DFT results

Crystal	Space group	Case	Functional	Remark	Result
hexagonal close-packed strontium(10-10) surface	-	10.8 Å film	SevenNet-l3i5 (machine-learned potential)	-	surface energy 0.10 J/m²
Ca6N2SbAs	No. 225	Ca_i× defect, 30-atom cell, from the pure elements	MACE-MPA-0+D3(BJ) (machine-learned potential)	-	defect formation energy 2.18 eV
ordered In0.25Al0.75N(11-20) surface	No. 156	4.8 Å film	PET-OMat-S (machine-learned potential)	-	surface energy 1.77 J/m²
ZnCd3TeSe3	R3m	-	LDA	-	mean electron mass 0.05 electron masses
ordered GeTe0.5Se0.5	No. 26	nanosheet, 3 layers	rev-vdW-DF2	doubtful	electron affinity 3.83 eV
intermetallic CoNiCuPd	No. 25	-	EAM (force field)	-	transverse speed of sound in a polycrystal 2.214 km/s; elastic Debye temperature 320.7 K
Co2AsI	P-6m2	(11-20) surface, 7.2 Å film	BLYP	doubtful: it includes the strain energy of another functional's geometry	surface energy 0.00 J/m²
ZnSiN2	P3m1	(11-20) surface, 4.6 Å film	GGA-PBE	-	calculated band gap 1.13 eV
CdSnAsP	No. 24	-	r²SCAN	-	mean distance from As to its 4 nearest neighbours 2.631 Å
ordered InBr0.5I0.5	No. 12	-	PET-OMat-S (machine-learned potential)	-	shear modulus (Hill average) 5.86 GPa; Young's modulus (Hill average) 14.92 GPa; highest zone-centre vibration of the computed cell 91.91 cm⁻¹; Poisson's ratio (Hill average) 0.272; longitudinal speed of sound in a polycrystal 1.953 km/s; transverse speed of sound in a polycrystal 1.092 km/s
Ge2Si	C2/m	neutral Ge vacancy (next to 3 Ge and 1 Si), under +0.5% of biaxial strain in the (001) plane ({311} on the underlying cubic axes), 36-atom cell, Ge-rich	GGA-PBE	doubtful: it includes the strain energy of another functional's geometry	defect formation energy 2.24 eV
ordered In0.8Al0.2P(100) surface	No. 82	4.6 Å film	GGA-PBE	-	surface energy 0.90 J/m²
cobalt nickel silicide CoNi2Si6	No. 71	(110) surface plane, 6.2 Å film	GGA-PBEsol	-	mean distance to the nearest neighbour 2.274 Å; distance between the film's outermost nuclei 4.375 Å; shortest distance between two atoms 2.256 Å
manganese zinc selenide MnZn5Se6	No. 25	P_Se defect (site 4 of 4), 1 in 12	HSE	-	calculated widest gap near the Fermi level 0.977 eV; calculated gap between filled and empty levels 0.000 eV; net spin moment of the cell 9 μB; largest spin moment on one atom 4.322 μB
MoReS2Te2(110) surface	No. 44	15.0 Å film	r2SCAN+rVV10	-	work function 4.82 eV
titanium monocarbide	-	thin (001)-oriented layer, about 9 Å thick, with Zr for the outermost Ti	PW91	-	density of states within about 0.2 eV of the Fermi level 0.211 states/eV per atom
yttrium aluminum silicide Y2AlSi2	No. 71	(100) surface plane, 6.1 Å film	GGA-PBEsol	-	work function 3.66 eV
cobalt iron phosphide Co3Fe3P4	No. 25	-	GGA-PBE	-	density 6.631 g/cm³; mean distance to the nearest neighbour 2.205 Å; lattice constant a 3.151 Å; lattice constant b 6.255 Å; lattice constant c 5.950 Å; mean distance from Fe to its 4 nearest neighbours 2.234 Å
rubidium potassium chloride RbK5Cl6	No. 12	(010) surface plane, 20.0 Å film	GGA-PBE	-	calculated smallest direct gap 4.401 eV
InGa7As8	P1	neutral Ga vacancy (site 6 of 7), 32-atom cell	GGA-PBEsol	-	mean outward shift of the defect site's first shell of neighbours -0.267 Å; largest shift of a host atom 0.310 Å
Hf3SiO8	Cmmm	(100) surface, 9.9 Å film	GGA-PBEsol	-	calculated band gap 1.84 eV
Ta3GeSi5(001) surface	No. 5	13.3 Å film	GGA-PBE	-	work function 4.25 eV
ordered Ga0.5Al0.5Sb(010) surface	No. 8	8.4 Å film	GGA-PBE	-	surface energy 0.38 J/m²
molybdenum carbide Mo6C5	No. 12	(110) surface plane, 13.3 Å film	GGA-PBE	-	density of states within about 0.2 eV of the Fermi level 0.590 states/eV per atom